Task: estimate the WC result for orthorhombic YSc2N3 (#71) (remark: doubtful: it includes the strain energy of another functional's geometry).
Answer: ΔHf -2.0 eV per atom